Simulation summary

- Rb3MgTiBr9 [P3m1]: an independent-particle absorption spectrum (r2SCAN, shifted to HSE06's gap) calculated absorption onset relative to the band gap 0.09 eV, refractive-index anisotropy at 589 nm 0.037, refractive index at a wavelength of 589 nm 2.09
- SnZn$_2$S$_2$Cl$_4$ [P$\bar{4}$m2]: an independent-particle absorption spectrum (r2SCAN+rVV10, shifted to HSE06's gap) calculated absorption onset relative to the band gap 0.26 eV, refractive-index anisotropy at 589 nm 0.007, refractive index at a wavelength of 589 nm 2.06
- Hg$_5$S$_4$O$_{14}$ [C2], gap: HSE06, wavelength: 589, thickness: 500: an independent-particle absorption spectrum (r2SCAN, shifted to HSE06's gap) calculated absorption onset relative to the band gap 0.09 eV, refractive index at a wavelength of 589 nm 2.06, refractive-index anisotropy at 589 nm 0.666
- Ti$_2$ZrZn$_3$N$_6$ [P31m], gap: HSE06, wavelength: 589, thickness: 500: an independent-particle absorption spectrum (r2SCAN, shifted to HSE06's gap) calculated absorption onset relative to the band gap 0.37 eV, refractive index at a wavelength of 589 nm 3.13, refractive-index anisotropy at 589 nm 0.336
- NbMg$_2$LaN$_4$ [I$\bar{4}$2m]: an independent-particle absorption spectrum (r2SCAN, shifted to HSE06's gap) calculated absorption onset relative to the band gap 0.22 eV, refractive-index anisotropy at 589 nm 0.062, refractive index at a wavelength of 589 nm 2.61
- Zr$_3$YKCs$_8$Sb$_4$As$_4$ [C2]: an independent-particle absorption spectrum (r2SCAN, shifted to HSE06's gap) calculated absorption onset relative to the band gap 0.18 eV
- Cu$_2$Sr$_3$O$_6$ [Cmmm]: an independent-particle absorption spectrum (r2SCAN, shifted to HSE06's gap) calculated absorption onset relative to the band gap 0.37 eV, refractive-index anisotropy at 589 nm 1.286, refractive index at a wavelength of 589 nm 2.78
- In$_4$BaTe$_7$ [Pmn2$_1$]: an independent-particle absorption spectrum (r2SCAN+rVV10, shifted to HSE06's gap) calculated absorption onset relative to the band gap 0.19 eV
- indium monosulfide [P6$_3$mc]: an independent-particle absorption spectrum (r2SCAN+rVV10, shifted to HSE06's gap) calculated absorption onset relative to the band gap 0.08 eV, refractive-index anisotropy at 589 nm 0.231, refractive index at a wavelength of 589 nm 2.77
- AgCa$_2$O$_3$ [P$\bar{1}$], gap: HSE06, wavelength: 589, thickness: 30: an independent-particle absorption spectrum (r2SCAN, shifted to HSE06's gap) calculated absorption onset relative to the band gap 0.07 eV, refractive index at a wavelength of 589 nm 2.72, refractive-index anisotropy at 589 nm 2.194
- W$_3$NbSn$_3$LaO$_{16}$ [P1]: an independent-particle absorption spectrum (r2SCAN, shifted to HSE06's gap) calculated absorption onset relative to the band gap 0.11 eV, refractive-index anisotropy at 589 nm 0.118, refractive index at a wavelength of 589 nm 2.24
- UAgS$_3$ [R$\bar{3}$]: an independent-particle absorption spectrum (r2SCAN, shifted to HSE06's gap) calculated absorption onset relative to the band gap 0.09 eV, refractive-index anisotropy at 589 nm 0.133, refractive index at a wavelength of 589 nm 3.57